DFT results

Calculations on a Zr atom (bonded to 6 O at 1.99 to 2.79 Å and 1 Cl at 2.50 Å; bonded to the added Cl; 1.5 Å into the orthorhombic Hf0.5Zr0.5O2 from the interface) at an O vacancy with added Cl (charge +1; 0.1 Å into the amorphous SiO2 from the interface) in a stack of orthorhombic Hf₀.₅Zr₀.₅O₂(100) film on an amorphous SiO₂ substrate with HSE06 (remark: one small model of the interface; the alloy is an ordered stand-in) yield an intrinsic-atomic-orbital (IAO) charge of Zr (ground state) of 1.56 e.